Calculated properties

According to HSE06, orthorhombic Cd2Zn2SeTe3 (Amm2) has an average volume per atom of 30 Å³ per atom.